DFT results

According to DFT-r2SCAN, Ba2Al3Si in Pmm2 has a unscreened plasma energy of free electrons of 2.48 eV, a least unscreened plasma energy over polarisations of 2.12 eV, a lowest plasmon of 10.70 eV, a sunlight absorbed by an opaque piece of 59 %, a daylight through a 10 nm film of 35 % and a width of hyperbolic range of 0.00 eV.